First-principles data

A 2D form of Fe$_2$PCl (P4mm) (1-layer-thick film) was studied in rev-vdW-DF2 (remark: doubtful), where its cleaving energy equals 0.45 J/m².
Within DFT-PBEsol, NaLiCu$_2$Se$_2$ (P4mm) is found to have a formation energy per atom of -0.62 eV atom⁻¹.